Computed values

With DFT-r2SCAN, we obtain for La12CoNiSb10Te2 (Pmm2) an atomic volume of 32.7 A^3/atom.